First-principles data

Crystal; System; Theory; Remark; Result
amorphous InGaZnO4; "interstitial H (charge 0; as H on metal; nearest metals Zn at 1.7 Å, Zn at 2.7 Å, Zn at 2.8 Å, Ga at 2.9 Å and Zn at 3.0 Å)"; HSE06 on r2SCAN geometries; "not checked against measurements; a learned potential made the glass; this form is never the stable one in HSE06"; "rms EPR linewidth ΔB_rms (whole pattern, In, Ga and H hyperfine structure) 19.9 mT; standard deviation of the full EPR spectrum due to In, Ga and H hyperfine splittings excluding the largest-contributing nucleus 2.4 mT; spin-density participation ratio normalised to a cell of about 170 atoms 0.027"
amorphous In-Ga-Zn oxide (In:Ga:Zn = 1:2:1); "O vacancy (charge +1; the missing O was bonded to 1 In, 2 Ga and 1 Zn; nearest metals Ga at 1.8 Å, In at 1.9 Å, Ga at 2.1 Å, Zn at 2.5 Å and Zn at 3.5 Å)"; LAK on r2SCAN geometries; "not checked against measurements; a learned potential made the glass; this form is never the stable one in HSE06"; "rms EPR linewidth ΔB_rms (whole pattern, In, Ga and H hyperfine structure) 121.2 mT; standard deviation of the full EPR spectrum due to In, Ga and H hyperfine splittings excluding the largest-contributing nucleus 41.0 mT; spin-density participation ratio normalised to a cell of about 170 atoms 0.051"
non-crystalline In–Ga–Zn oxide with [In]:[Ga]:[Zn] = 1:4:1; "O vacancy holding one H (charge 0; as H on metal; the missing O was bonded to 1 In, 1 Ga and 2 Zn; nearest metals Zn at 1.7 Å, Zn at 1.9 Å, Ga at 2.2 Å, In at 2.4 Å and Ga at 3.5 Å)"; HSE06 on r2SCAN geometries; "not checked against measurements; a learned potential made the glass; this form is never the stable one in HSE06"; "rms EPR linewidth ΔB_rms (whole pattern, In, Ga and H hyperfine structure) 72.7 mT; standard deviation of the full EPR spectrum due to In, Ga and H hyperfine splittings excluding the largest-contributing nucleus 12.1 mT; spin-density participation ratio normalised to a cell of about 170 atoms 0.037"
non-crystalline In–Ga–Zn oxide with [In]:[Ga]:[Zn] = 2:1:1; "O vacancy holding one H (charge 0; as H on metal; the missing O was bonded to 1 In, 1 Ga and 1 Zn; nearest metals Zn at 2.0 Å, Ga at 2.2 Å, In at 2.2 Å, Ga at 3.0 Å and Zn at 3.5 Å)"; LAK on r2SCAN geometries; "not checked against measurements; a learned potential made the glass; the structure isn't a minimum in HSE06; it may ionize in a larger cell; this form is never the stable one in HSE06"; "rms EPR linewidth ΔB_rms (whole pattern, In, Ga and H hyperfine structure) 120.4 mT; standard deviation of the full EPR spectrum due to In, Ga and H hyperfine splittings excluding the largest-contributing nucleus 14.0 mT; spin-density participation ratio normalised to a cell of about 170 atoms 0.030"
amorphous Ga2O3; "interstitial H (charge 0; with one electron trapped on metals)"; LAK on r2SCAN geometries; "not checked against measurements; a learned potential made the glass; such forms are almost never the stable ones; some sites may ionize in a larger cell"; "rms width of the whole ESR spectrum from In, Ga and H hyperfine splittings (mean of 4 sites) 113.7 mT; square root of the second central moment of the full In, Ga and H EPR hyperfine pattern, minimum over 4 sites 99.0 mT; maximum standard deviation of the full EPR spectrum due to In, Ga and H hyperfine coupling among 4 sites 134.7 mT; 1σ spread over 4 sites in the rms width of the full EPR spectrum due to In, Ga and H hyperfine splittings 15.7 mT"
amorphous gallium zinc oxide with an atomic Ga:Zn ratio of 1:2; "O vacancy holding one H (charge 0; as H on metal; the missing O was bonded to 1 Ga and 2 Zn; nearest metals Ga at 1.8 Å, Zn at 1.9 Å, Zn at 2.1 Å, Zn at 3.0 Å and Ga at 3.4 Å)"; r²SCAN; "not checked against measurements; a learned potential made the glass; this form is never the stable one in HSE06"; "rms EPR linewidth ΔB_rms (whole pattern, In, Ga and H hyperfine structure) 1.7 mT; standard deviation of the full EPR spectrum due to In, Ga and H hyperfine splittings excluding the largest-contributing nucleus 1.3 mT; spin-density participation ratio normalised to a cell of about 160 atoms 0.043"
non-crystalline In–Ga–Zn oxide with [In]:[Ga]:[Zn] = 1:3:6; "O vacancy (charge +1; the missing O was bonded to 2 Ga and 1 Zn; nearest metals Ga at 1.7 Å, Zn at 2.6 Å, Zn at 3.1 Å, Ga at 3.2 Å and Zn at 3.5 Å)"; HSE06 on r2SCAN geometries; "not checked against measurements; a learned potential made the glass; this form is never the stable one in HSE06"; "rms EPR linewidth ΔB_rms (whole pattern, In, Ga and H hyperfine structure) 139.1 mT; standard deviation of the full EPR spectrum due to In, Ga and H hyperfine splittings excluding the largest-contributing nucleus 25.1 mT; spin-density participation ratio normalised to a cell of about 150 atoms 0.021"
amorphous In-Ga oxide (In:Ga = 1:2); "O vacancy (charge +1; the missing O was bonded to 1 In and 3 Ga; nearest metals Ga at 2.1 Å, In at 2.1 Å, Ga at 2.2 Å, Ga at 2.4 Å and Ga at 3.2 Å)"; LAK on r2SCAN geometries; "not checked against measurements; a learned potential made the glass; it may ionize in a larger cell; this form is never the stable one in HSE06"; "rms EPR linewidth ΔB_rms (whole pattern, In, Ga and H hyperfine structure) 434.5 mT; standard deviation of the full EPR spectrum due to In, Ga and H hyperfine splittings excluding the largest-contributing nucleus 15.2 mT; spin-density participation ratio normalised to a cell of about 180 atoms 0.035"
amorphous indium gallium oxide with an atomic In:Ga ratio of 1:5; "O vacancy (charge +1; the missing O was bonded to 4 Ga; nearest metals Ga at 1.9 Å, Ga at 2.2 Å, Ga at 2.3 Å, Ga at 2.4 Å and Ga at 3.5 Å)"; HSE06 on r2SCAN geometries; "not checked against measurements; a learned potential made the glass; it may ionize in a larger cell; this form is never the stable one in HSE06"; "rms EPR linewidth ΔB_rms (whole pattern, In, Ga and H hyperfine structure) 81.5 mT; standard deviation of the full EPR spectrum due to In, Ga and H hyperfine splittings excluding the largest-contributing nucleus 20.1 mT; spin-density participation ratio normalised to a cell of about 180 atoms 0.033"
amorphous indium zinc oxide with an atomic In:Zn ratio of 1:1; "O vacancy (charge +1; the missing O was bonded to 4 In; nearest metals In at 2.1 Å, In at 2.3 Å, In at 2.4 Å, In at 2.4 Å and Zn at 3.3 Å)"; r²SCAN; "not checked against measurements; a learned potential made the glass; it may ionize in a larger cell; this form is never the stable one in HSE06"; "rms EPR linewidth ΔB_rms (whole pattern, In, Ga and H hyperfine structure) 195.8 mT; standard deviation of the full EPR spectrum due to In, Ga and H hyperfine splittings excluding the largest-contributing nucleus 70.3 mT; spin-density participation ratio normalised to a cell of about 160 atoms 0.132"
amorphous In-Ga-Zn oxide (In:Ga:Zn = 1:3:2); "O vacancy holding one H (charge 0; as H on metal; the missing O was bonded to 3 Ga; nearest metals Ga at 1.9 Å, Ga at 1.9 Å, Ga at 2.0 Å, Ga at 3.3 Å and Ga at 3.3 Å)"; HSE06 on r2SCAN geometries; "not checked against measurements; a learned potential made the glass; it may ionize in a larger cell; this form is never the stable one in HSE06"; "rms EPR linewidth ΔB_rms (whole pattern, In, Ga and H hyperfine structure) 150.4 mT; standard deviation of the full EPR spectrum due to In, Ga and H hyperfine splittings excluding the largest-contributing nucleus 29.6 mT; spin-density participation ratio normalised to a cell of about 170 atoms 0.023"
amorphous In-Zn oxide (In:Zn = 1:3); "O vacancy (charge +1; the missing O was bonded to 4 Zn; nearest metals Zn at 1.7 Å, Zn at 2.0 Å, Zn at 2.4 Å, Zn at 2.5 Å and Zn at 3.4 Å)"; r²SCAN; "not checked against measurements; a learned potential made the glass; this form is never the stable one in HSE06"; "rms EPR linewidth ΔB_rms (whole pattern, In, Ga and H hyperfine structure) 18.1 mT; standard deviation of the full EPR spectrum due to In, Ga and H hyperfine splittings excluding the largest-contributing nucleus 10.7 mT; spin-density participation ratio normalised to a cell of about 150 atoms 0.078"
non-crystalline In–Ga–Zn oxide with [In]:[Ga]:[Zn] = 3:1:2; "O vacancy (charge +1; the missing O was bonded to 3 In; nearest metals In at 2.1 Å, In at 2.3 Å, In at 3.0 Å, Zn at 3.4 Å and Zn at 3.4 Å)"; LAK on r2SCAN geometries; "not checked against measurements; a learned potential made the glass; it may ionize in a larger cell; this form is never the stable one in HSE06"; "rms EPR linewidth ΔB_rms (whole pattern, In, Ga and H hyperfine structure) 451.2 mT; standard deviation of the full EPR spectrum due to In, Ga and H hyperfine splittings excluding the largest-contributing nucleus 42.6 mT; spin-density participation ratio normalised to a cell of about 170 atoms 0.036"
amorphous gallium zinc oxide with an atomic Ga:Zn ratio of 1:5; "interstitial H (charge 0; as H on metal; nearest metals Zn at 1.8 Å, Zn at 1.8 Å, Zn at 2.6 Å, Zn at 2.7 Å and Zn at 3.1 Å)"; HSE06 on r2SCAN geometries; "not checked against measurements; a learned potential made the glass; the structure isn't a minimum in HSE06; this form is never the stable one in HSE06"; "rms EPR linewidth ΔB_rms (whole pattern, In, Ga and H hyperfine structure) 14.2 mT; standard deviation of the full EPR spectrum due to In, Ga and H hyperfine splittings excluding the largest-contributing nucleus 0.7 mT; spin-density participation ratio normalised to a cell of about 150 atoms 0.049"
non-crystalline In–Ga–Zn oxide with [In]:[Ga]:[Zn] = 4:1:1; "O vacancy (charge +1; the missing O was bonded to 1 In, 1 Ga and 2 Zn; nearest metals Ga at 1.8 Å, In at 2.3 Å, Zn at 2.3 Å, Zn at 2.5 Å and Zn at 3.4 Å)"; LAK on r2SCAN geometries; "not checked against measurements; a learned potential made the glass; it may ionize in a larger cell; this form is never the stable one in HSE06"; "rms EPR linewidth ΔB_rms (whole pattern, In, Ga and H hyperfine structure) 68.0 mT; standard deviation of the full EPR spectrum due to In, Ga and H hyperfine splittings excluding the largest-contributing nucleus 24.1 mT; spin-density participation ratio normalised to a cell of about 170 atoms 0.045"
amorphous In-Ga oxide (In:Ga = 2:1); "O vacancy holding one H (charge 0; as H on metal; the missing O was bonded to 2 In and 2 Ga; nearest metals Ga at 1.9 Å, Ga at 2.1 Å, In at 2.2 Å, In at 2.6 Å and Ga at 3.4 Å)"; LAK on r2SCAN geometries; "not checked against measurements; a learned potential made the glass; it may ionize in a larger cell; this form is never the stable one in HSE06"; "rms EPR linewidth ΔB_rms (whole pattern, In, Ga and H hyperfine structure) 486.2 mT; standard deviation of the full EPR spectrum due to In, Ga and H hyperfine splittings excluding the largest-contributing nucleus 29.8 mT; spin-density participation ratio normalised to a cell of about 180 atoms 0.036"
amorphous indium gallium oxide with an atomic In:Ga ratio of 1:1; "O vacancy holding one H (charge 0; as H on metal; the missing O was bonded to 3 Ga; nearest metals Ga at 1.8 Å, In at 2.0 Å, Ga at 2.7 Å, Ga at 3.3 Å and Ga at 3.4 Å)"; HSE06 on r2SCAN geometries; "not checked against measurements; a learned potential made the glass; this form is never the stable one in HSE06"; "rms EPR linewidth ΔB_rms (whole pattern, In, Ga and H hyperfine structure) 105.8 mT; standard deviation of the full EPR spectrum due to In, Ga and H hyperfine splittings excluding the largest-contributing nucleus 59.8 mT; spin-density participation ratio normalised to a cell of about 180 atoms 0.039"
amorphous In-Ga-Zn oxide (In:Ga:Zn = 2:1:2); "O vacancy (charge +1; the missing O was bonded to 2 Ga and 1 Zn; nearest metals Ga at 1.7 Å, Zn at 2.0 Å, Ga at 2.3 Å, Zn at 3.0 Å and In at 3.1 Å)"; r²SCAN; "not checked against measurements; a learned potential made the glass; it may ionize in a larger cell; this form is never the stable one in HSE06"; "rms EPR linewidth ΔB_rms (whole pattern, In, Ga and H hyperfine structure) 88.0 mT; standard deviation of the full EPR spectrum due to In, Ga and H hyperfine splittings excluding the largest-contributing nucleus 32.3 mT; spin-density participation ratio normalised to a cell of about 160 atoms 0.047"
non-crystalline In–Ga–Zn oxide with [In]:[Ga]:[Zn] = 5:1:6; "interstitial H (charge 0; as H on metal; nearest metals Zn at 1.8 Å, Zn at 1.8 Å, Zn at 1.8 Å, In at 2.9 Å and Zn at 3.3 Å)"; HSE06 on r2SCAN geometries; "not checked against measurements; a learned potential made the glass; the structure isn't a minimum in HSE06; this form is never the stable one in HSE06"; "rms EPR linewidth ΔB_rms (whole pattern, In, Ga and H hyperfine structure) 14.3 mT; standard deviation of the full EPR spectrum due to In, Ga and H hyperfine splittings excluding the largest-contributing nucleus 10.1 mT; spin-density participation ratio normalised to a cell of about 160 atoms 0.062"
amorphous gallium zinc oxide with an atomic Ga:Zn ratio of 1:1; O vacancy (charge +1); HSE06 on r2SCAN geometries; "not checked against measurements; a learned potential made the glass; such forms are almost never the stable ones; some sites may ionize in a larger cell; some sites aren't minima in HSE06"; "rms width of the whole ESR spectrum from In, Ga and H hyperfine splittings (mean of 36 sites) 68.0 mT; square root of the second central moment of the full In, Ga and H EPR hyperfine pattern, minimum over 36 sites 2.1 mT; maximum standard deviation of the full EPR spectrum due to In, Ga and H hyperfine coupling among 36 sites 173.3 mT; 1σ spread over 36 sites in the rms width of the full EPR spectrum due to In, Ga and H hyperfine splittings 44.6 mT"
amorphous In-Ga-Zn oxide (In:Ga:Zn = 1:1:4); "O vacancy (charge +1; the missing O was bonded to 1 In, 1 Ga and 1 Zn; nearest metals Ga at 1.7 Å, In at 2.1 Å, Zn at 2.4 Å, In at 3.5 Å and In at 3.5 Å)"; r²SCAN; "not checked against measurements; a learned potential made the glass; it may ionize in a larger cell; this form is never the stable one in HSE06"; "rms EPR linewidth ΔB_rms (whole pattern, In, Ga and H hyperfine structure) 93.3 mT; standard deviation of the full EPR spectrum due to In, Ga and H hyperfine splittings excluding the largest-contributing nucleus 64.4 mT; spin-density participation ratio normalised to a cell of about 160 atoms 0.055"
non-crystalline In–Ga–Zn oxide with [In]:[Ga]:[Zn] = 3:2:1; "O vacancy (charge +1; the missing O was bonded to 3 In and 1 Ga; nearest metals In at 1.6 Å, Ga at 2.0 Å, In at 2.5 Å, In at 2.7 Å and Zn at 3.3 Å)"; r²SCAN; "not checked against measurements; a learned potential made the glass; it may ionize in a larger cell; this form is never the stable one in HSE06"; "rms EPR linewidth ΔB_rms (whole pattern, In, Ga and H hyperfine structure) 298.1 mT; standard deviation of the full EPR spectrum due to In, Ga and H hyperfine splittings excluding the largest-contributing nucleus 88.9 mT; spin-density participation ratio normalised to a cell of about 170 atoms 0.167"
amorphous In-Zn oxide (In:Zn = 1:5); O vacancy (charge +1); r²SCAN; "not checked against measurements; a learned potential made the glass; such forms are almost never the stable ones; most sites may ionize in a larger cell"; "rms width of the whole ESR spectrum from In, Ga and H hyperfine splittings (mean of 11 sites) 108.1 mT; square root of the second central moment of the full In, Ga and H EPR hyperfine pattern, minimum over 11 sites 3.1 mT; maximum standard deviation of the full EPR spectrum due to In, Ga and H hyperfine coupling among 11 sites 391.9 mT; 1σ spread over 11 sites in the rms width of the full EPR spectrum due to In, Ga and H hyperfine splittings 131.3 mT"
non-crystalline In–Ga–Zn oxide with [In]:[Ga]:[Zn] = 2:3:1; "O vacancy (charge +1; the missing O was bonded to 2 In and 1 Ga; nearest metals Ga at 1.6 Å, In at 2.5 Å, In at 2.6 Å, Zn at 2.9 Å and Ga at 2.9 Å)"; LAK on r2SCAN geometries; "not checked against measurements; a learned potential made the glass; this form is never the stable one in HSE06"; "rms EPR linewidth ΔB_rms (whole pattern, In, Ga and H hyperfine structure) 98.3 mT; standard deviation of the full EPR spectrum due to In, Ga and H hyperfine splittings excluding the largest-contributing nucleus 52.7 mT; spin-density participation ratio normalised to a cell of about 170 atoms 0.040"
amorphous gallium zinc oxide with an atomic Ga:Zn ratio of 2:1; "O vacancy (charge +1; the missing O was bonded to 3 Ga; nearest metals Ga at 1.7 Å, Ga at 2.4 Å, Zn at 3.3 Å, Zn at 3.4 Å and Ga at 3.5 Å)"; HSE06 on r2SCAN geometries; "not checked against measurements; a learned potential made the glass; this form is never the stable one in HSE06"; "rms EPR linewidth ΔB_rms (whole pattern, In, Ga and H hyperfine structure) 132.3 mT; standard deviation of the full EPR spectrum due to In, Ga and H hyperfine splittings excluding the largest-contributing nucleus 3.7 mT; spin-density participation ratio normalised to a cell of about 170 atoms 0.023"
amorphous In-Ga oxide (In:Ga = 3:1); "O vacancy (charge +1; the missing O was bonded to 3 In and 1 Ga; nearest metals Ga at 1.9 Å, In at 2.1 Å, In at 2.4 Å, In at 2.5 Å and In at 3.7 Å)"; HSE06 on r2SCAN geometries; "not checked against measurements; a learned potential made the glass; this form is never the stable one in HSE06"; "rms EPR linewidth ΔB_rms (whole pattern, In, Ga and H hyperfine structure) 64.6 mT; standard deviation of the full EPR spectrum due to In, Ga and H hyperfine splittings excluding the largest-contributing nucleus 42.6 mT; spin-density participation ratio normalised to a cell of about 180 atoms 0.053"
non-crystalline In–Ga–Zn oxide with [In]:[Ga]:[Zn] = 4:2:3; "interstitial H (charge 0; as H on metal; nearest metals Zn at 1.8 Å, Ga at 2.6 Å, Zn at 2.8 Å, In at 2.8 Å and In at 3.1 Å)"; LAK on r2SCAN geometries; "not checked against measurements; a learned potential made the glass; the structure isn't a minimum in HSE06; this form is never the stable one in HSE06"; "rms EPR linewidth ΔB_rms (whole pattern, In, Ga and H hyperfine structure) 20.5 mT; standard deviation of the full EPR spectrum due to In, Ga and H hyperfine splittings excluding the largest-contributing nucleus 9.9 mT; spin-density participation ratio normalised to a cell of about 170 atoms 0.031"
amorphous In-Ga-Zn oxide (In:Ga:Zn = 2:1:3); "O vacancy holding one H (charge 0; as H on metal; the missing O was bonded to 3 In and 1 Zn; nearest metals In at 2.0 Å, In at 2.1 Å, Zn at 2.4 Å, Zn at 3.2 Å and Zn at 3.2 Å)"; r²SCAN; "not checked against measurements; a learned potential made the glass; it may ionize in a larger cell; this form is never the stable one in HSE06"; "rms EPR linewidth ΔB_rms (whole pattern, In, Ga and H hyperfine structure) 297.0 mT; standard deviation of the full EPR spectrum due to In, Ga and H hyperfine splittings excluding the largest-contributing nucleus 23.7 mT; spin-density participation ratio normalised to a cell of about 160 atoms 0.071"